copper oxide (Cu₂O) (space group C2/m, no. 12), (1 0 0) surface | r2SCAN+U+rVV10 | IP: 5.2 eV [experiment: Cu2O (Pn-3m): ionisation energy = 5.4 eV]
magnesium titanium oxide (MgTiO₃) (space group P2₁/c, no. 14) | DFT-r2SCAN | formation energy from the elements: -3.2 eV per atom [experiment: MgTiO3 (geikielite, rhombohedral, R-3): formation enthalpy = -1573 kJ/mol (298 K)]
cerium cobalt boride (CeCo₃B₂) (space group P6/mmm, no. 191) | DFT-r2SCAN | net magnetization: 0.0 μB/atom
silver nickel cobalt oxide (AgNi₂CoO₆) (space group C2/m, no. 12) | r2SCAN+U+rVV10 | average volume per atom: 11 Å³/atom
Al2Cr3O12 (space group Pbcn), neutral O vacancy, O-rich | DFT-r2SCAN | formation enthalpy: 2.4 eV
HfSeS (space group P3̄m1, no. 164), (101̄6) surface | DFT-r2SCAN | surface energy γ: 0.4 J/m^2
magnesium scandium hafnium nitride (Mg₆ScHf₅N₁₂) (space group F222, no. 22) | DFT-r2SCAN | average volume per atom: 11 Å³/atom
molybdenum osmium boride (MoOsB₄) (space group Pmmn, no. 59) | DFT-r2SCAN | density ρ: 9.94 g/cm^3 | energy relative to competing phases: 9 meV atom⁻¹ | atomisation energy per atom: 6.79 eV per atom | electronic density of states at the Fermi level N(EF): 0.18 per eV per atom
Mg₂As₂O₇ (space group P2₁/c, no. 14) | DFT-r2SCAN | calculated energy band gap: 4.1 eV
LiSc₃Zn₄ intermetallic (space group Im3̄m, no. 229) | DFT-r2SCAN | mean E_vac for a set of vacancies: 1.77 eV
cesium gold selenide (Cs₅AuSe₂) (space group I4/mcm, no. 140) | DFT-HSE06 | calculated smallest direct band-gap energy Eg,dir: 1.65 eV | calculated band gap including spin-orbit coupling: 1.53 eV
bismuth niobium oxide (BiNbO₄) (space group Pnna, no. 52) | DFT-PBEsol | shear modulus: 33 GPa | elastic modulus: 88 GPa
iron cobalt arsenide (Fe₃Co₃As) (space group R3̄m, no. 166) | DFT-PBEsol | density ρ: 7.88 g/cm^3 | energy relative to competing phases: 160 meV atom⁻¹ | electronic density of states at the Fermi level N(EF): 0.90 per eV per atom
Ca4TaO4 (space group P4/nmm) | DFT-r2SCAN | density ρ: 5.16 g/cm^3 | atomisation energy per atom: 5.83 eV per atom | electronic density of states at the Fermi level N(EF): 0.247 per eV per atom
zirconium rhenium nitride (ZrRe₄N₈) (space group P6₃/mmc, no. 194) | DFT-r2SCAN | net magnetization: 0.0 μB/atom
tungsten molybdenum cobalt boride (WMoCo₂B₂) (space group Pmn2₁, no. 31), (0 1 1) surface, ISPIN = 1 | DFT-r2SCAN | surface energy γ: 3.9 J/m^2
Ni₁₁Ir₂₄In intermetallic (space group Pmmm, no. 47) | DFT-r2SCAN | average volume per atom: 13 Å³/atom
Ta2O3(OH)4·5H2O (space group C2) | r2SCAN+rVV10 | formation energy from the elements: -1.6 eV per atom
Co₁₅Ni₃Pb intermetallic (space group P3̄, no. 147) | DFT-r2SCAN | density ρ: 9.14 g/cm^3 | energy relative to competing phases: 69 meV atom⁻¹ | atomisation energy per atom: 4.56 eV per atom | electronic density of states at the Fermi level N(EF): 0.82 per eV per atom
BaSi2Se5 (space group I-42d) | DFT-HSE06 | calculated energy band gap: 3.0 eV
CoOsAl₂ intermetallic (space group Fm3̄m, no. 225) | DFT-r2SCAN | average volume per atom: 13 Å³/atom
RaMn₄FeGe₂Sb (space group P4/mmm, no. 123) | DFT-r2SCAN (remark: the magnetic order is undecided) | highest magnetic moment on any atom: 3.66 Bohr magnetons | saturation magnetic polarisation Js: 0.00 T | unsigned degree of spin polarisation at EF: 0.00 % | ferromagnetic stabilization energy relative to the lowest competing magnetic order: -3 meV per magnetic atom
cesium radium tantalum oxide (CsRa₃TaO₆) (space group R3̄c, no. 167) | DFT-r2SCAN | formation energy from the elements: -2.7 eV per atom
barium silver arsenide (Ba₂AgAs) (space group R3̄m, no. 166) | r2SCAN+rVV10 | net magnetization: 0.0 μB/atom